Simulation summary

cubic lead magnesium tungstate was studied in DFT (r2SCAN), where its E_form equals -2.08 eV/atom. Within DFT (r2SCAN), ZnTi3O [Pm-3m] is found to have a bulk modulus K of 151 GPa.